| compound | theory | remark | energy of dissociation at 0 K [eV] |
|---|---|---|---|
| gas-phase dissociation MoO2(NEt2)⁻ → MoO(NEt2)⁻ + O | ωB97M-V//ωB97X-D3(BJ) | not checked against measurements | 7.27 |